gaseous VCl3(OSiMe3)⁻, triplet, anion of: trichloro(trimethylsiloxo)vanadium / ωB97X-D3(BJ) / Hirshfeld spin on OTMS: 0.05